We ran EAM (force field) on FeCo<sub>2</sub>PdNi<sub>4</sub> (P-4m2, tetragonal) and found that its G<sub>H</sub> is 61.62 GPa, its Young's modulus (Voigt–Reuss–Hill average) is 163.8 GPa, its elastic constant C<sub>11</sub> is 203.4 GPa, its elastic constant C<sub>12</sub> is 137.1 GPa, its elastic constant C<sub>13</sub> is 139.9 GPa and its elastic constant C<sub>33</sub> is 195.5 GPa.